DFT results

r2SCAN+rVV10 run on TiCu4As2P2 (space group P-3m1) finished: heat of formation = -0.33 eV per atom
r2SCAN+U run on Cu2Zn2MnSnO6 (space group Pm) finished: heat of formation = -1.51 eV per atom